crystal; symmetry; system; method; remark; isotropic ¹⁷⁷Hf hyperfine coupling a [MHz]; axial ¹⁷⁷Hf hyperfine coupling b (A∥ = a + 2b) [MHz]
monoclinic HfO₂; P2₁/c; substitutional Ca impurity at the Hf site neighboring a substitutional N impurity at the O site, charge 0, spin 1/2, on the O site with 3 Hf at a mean 2.08 Å, about C1 symmetry, nucleus: Hf with 6 O at 2.05 to 2.25 Å and 1 N at 2.40 Å, 2.4 Å from the atom with the most spin; DD-PBE0 on HSE06 geometries; the isotropic part lacks core polarization; -9.62; 1.47
hafnon (HfSiO₄); -; substitutional Al impurity at the Si site neighboring a substitutional Ti impurity at the Hf site, charge +2, spin 3/2, about C1 symmetry, nucleus: Hf with 8 O at 2.05 to 2.31 Å, 4.05 Å from the atom with the most spin; r2SCAN on HSE06 geometries; "hardly checked against measurements for such a metal; the isotropic part lacks core polarization"; -5.71; 0.17
ordered Hf₀.₅Zr₀.₅O₂; Pc; substitutional Mg impurity at the Hf site neighboring a vacant O site, polar orthorhombic phase, Hf and Zr in alternate (001) planes, charge +1, spin 1/2, on the O site with 2 Hf and 1 Zr at a mean 2.11 Å, about C1 symmetry, nucleus: Hf with 7 O at 2.03 to 2.28 Å, 3.16 Å from the atom with the most spin; r2SCAN on HSE06 geometries; "this charge is never the stable one; the isotropic part lacks core polarization"; -0.86; 0.24